First-principles data

crystal, symmetry, case, method, Néel temperature in the mean-field approximation from disordered local moments [K]
Bi2Mn2Se5, "P-3m1, #164", transition: Néel, "r²SCAN disordered spins, mean field", 21
α-molybdenum trichloride, "C2/m, #12", transition: Néel, "r²SCAN disordered spins, mean field", 633
ferrous chloride (FeCl2), "Pnnm, #58", transition: Néel, r²SCAN disordered spins, 204
GdPtAu, "Pnma, #62", transition: Néel, "r²SCAN disordered spins, mean field", 33